Computed values

Compound  Symmetry  Theory  Formation energy [eV per atom]
hexagonal Hf9Mo4S  P63/mmc  r2SCAN  -0.31
orthorhombic Ag2CdSiSeS3  Pmn21  r2SCAN  -0.54
rhombohedral Hf7N  R-3  r2SCAN  -0.44
monoclinic mercuric molybdate  C2/c  r2SCAN  -1.58